Calculated properties

formula; space group; theory; theoretical band gap with SOC [eV]; E_compound − E_competing phases [meV per atom]
Lu11CuTa4O28; No. 1; r2SCANh; 1.82; 49